Simulation summary

Within PBE, Na3H3O2 (Ama2) is found to have a mass per unit volume of 1.61 g/cm³, a formation energy with respect to competing phases of 8 meV/atom and a cohesive energy (E_coh) of 3.07 eV atom⁻¹. Within r2SCAN+rVV10, calcite lutetium borate is found to have a mass per unit volume of 6.96 g/cm³, a formation energy with respect to competing phases of 21 meV/atom and a cohesive energy (E_coh) of 7.25 eV atom⁻¹. Experimentally, LuBO3 (phase not stated) has a density of 6.9 g/cm³. Within r2SCAN+U, TlBa2FeO5 (P4/mmm) is found to have a mass per unit volume of 7.33 g/cm³ and a formation energy with respect to competing phases of 70 meV/atom. MnTiGe (P-62m) was studied in r2SCAN, where its mass per unit volume equals 6.36 g/cm³, its formation energy with respect to competing phases equals -100 meV/atom, its cohesive energy (E_coh) equals 4.51 eV atom⁻¹ and its total DOS at the Fermi energy equals 0.36 per eV per atom.